DFT results

Mo(110) with 8.0×10¹⁴ F/cm² on its terrace, etch step *MoO2F + *F → MoO2F2(g) (the Mo is an adatom, and takes F from the terrace), 1.12 nm² cell
functional: rev-vdW-DF2//r²SCAN+rVV10
remark: not checked against measurements
ΔE to the separated products: 3.37 eV
ΔE to the adsorbed final state, prior to desorption: 0.53 eV
desorption energy of the volatile product: 2.85 eV
reaction energy to the most stable adsorbed product state found: 0.17 eV
desorption energy of the gas-phase product from its most stable adsorbed configuration found: 3.20 eV

dissociation step *CH3C(C)CHC(CH3)CO → *CH3C(C)CHCCH3 + *CO on the (0001) facet of Ru
functional: RPBE//rev-vdW-DF2
remark: not checked against measurements
reaction energy with each species adsorbed separately: -0.47 eV